Formula  Space group  System  Theory  Result
trigonal manganese nickel oxide Mn2NiO8  P-3, no. 147  up-up-down spin configuration  r²SCAN+rVV10  net spin moment 0.06 μB per atom
Ti5Ni4Al  P4/mmm  -  r²SCAN+rVV10  formation energy per atom -0.35 eV per atom
rhombohedral Hg3Be2Se3Te2  R3m, no. 160  at 4 GPa  LAK  N(E) within ~0.2 eV of EF 0.373 states/eV per atom
cubic intermetallic CaCu4In  F-43m, no. 216  -  OFR2  N(E) within ~0.2 eV of EF 0.466 states/eV per atom
orthorhombic BaP2O4H4  Ccce, no. 68  -  r²SCAN+D4  me* 0.72 m_e
tetragonal ordered PbSe0.8Te0.2  I4/m, no. 87  -  HSE06 hybrid DFT  computed minimum direct band gap 0.829 eV
rhombohedral ordered Cd0.6Hg0.4Se0.8Te0.2  R3m, no. 160  -  r2SCAN meta-GGA  volume per atom 30.3 Å^3/atom
tetragonal intermetallic PtCoCu6  P4/mmm, no. 123  +1.6% (001) biaxial strain  PET-OMat-S (machine-learned potential)  strain energy 1.964 meV per atom; mean in-plane normal stress in the tension-positive convention 1.470 GPa
monoclinic Cs2SnF2Br4  C2/m, no. 12  -  HSE06 hybrid DFT  lattice parameter along the a axis 13.04 Å; cell parameter along the b axis 7.738 Å; unit-cell parameter c 7.726 Å; mass density 3.865 g/cc; average nearest-neighbor distance ⟨dNN⟩ 2.500 Å; angle β between the conventional lattice vectors a and c 125.1 degrees
NiTe2O6F2  P-3  -  rev-vdW-DF2  volume per atom 13.2 Å^3/atom
tetragonal TiMnFe2Ir2Al2  P-4m2, no. 115  -  WC  volume per atom 12.8 Å^3/atom
Cs2HgPo2  C2/m  -  DFT (PBEsol)  formation energy per atom -0.61 eV per atom